Calculated properties

When the antiphase boundary on (3 1 0) with displacement vector 1/2[1 -1 1] in CsCl-type OsAl is calculated with PBEsol+SOC + Landauer transport (remark: the same calculation in r2SCAN missed its lab check on pure metals' clean boundaries), the RA product is 2.34 fΩ m², the R̄ is 74.2 % and the area-normalized Landauer conductance is 0.3165 ×10¹⁵ S/m². We ran PBEsol+SOC + Landauer transport on the (32-52) twin boundary in WC-type WC (remark: the same calculation in r2SCAN missed its lab check on pure metals' clean boundaries) and found that its RA product is 5.75 fΩ m², its R̄ is 61.4 % and its area-normalized Landauer conductance is 0.1068 ×10¹⁵ S/m². When the asymmetric 33.6° grain boundary (-2 -13 5)/(-3 -3 2) (Σ33) in L12 Zr3Al is calculated with PBEsol + Landauer transport (remark: the same calculation in r2SCAN missed its lab check on pure metals' clean boundaries; a lower structure may exist; may depend on the cell's size), the RA product is 2.94 fΩ m², the 1 − T̄ for electrons incident from the (-2 -13 5) grain (T̄ = mean transmission probability) is 60.4 %, the 1 − T̄ for electrons incident from the (-3 -3 2) grain (T̄ = mean transmission probability) is 59.2 % and the area-normalized Landauer conductance is 0.2031 ×10¹⁵ S/m². We ran PBEsol + Landauer transport on the Σ27 (552)[1-10] symmetric tilt grain boundary in bcc Nb (remark: the same calculation in r2SCAN missed its lab check) and found that its RA product is 0.619 fΩ m², its R̄ is 53.8 % and its area-normalized Landauer conductance is 0.8699 ×10¹⁵ S/m².